DFT results

When the reaction PhEt* → cyclo[C(CH2CH2)CHCHCHCHCH]* + H* on Ru(10-15) (PhEt: ethylbenzene) is calculated with rev-vdW-DF2, the C-H distance in the transition state (breaking bond) is 1.49 Å, the magnitude of the transition state's imaginary frequency (rigid slab) is 916 cm-1, the net Bader charge on the adsorbate in the transition state is -0.39 e and the zero-point correction to the forward barrier is -0.13 eV.